cubic perovskite lanthanum gallate (at 6 GPa) was studied in DFT (PBEsol), where its lowest optical phonon frequency at Γ (imaginary shown as negative) equals 98.58 cm^-1.
A 2D slab of Bi₃P₄ (on the lattice of Bi3Se4) was studied in DFT-LDA, where its average nearest-neighbour interatomic distance equals 2.791 Å, its out-of-plane distance between the outermost atoms equals 8.854 Å and its mean first-shell distance at the P site equals 2.871 Å.
Within HSE06@PBE, GaBP₂ in R3m (+0.8% biaxial strain in the (0001) plane) is found to have a calculated band-gap energy of 1.30 eV.
Within DFT-LDA, GeSiO4 in P1 (P1 order with 25% unlike pairs) (remark: doubtful: it includes the strain energy of another functional's geometry) is found to have an energy per atom referenced to the C2-ordered phase with 75% unlike pairs of -7.162 meV/atom.